Simulation summary

| Compound | Space group | Method | Colour CIELAB (L*) | Colour CIELAB (a*) | Colour CIELAB (b*) | Colour CIELAB (C*) |
|---|---|---|---|---|---|---|
| Sc2Au4ZnAl | R-3m | r2SCAN | 79 | 5 | 17 | 17 |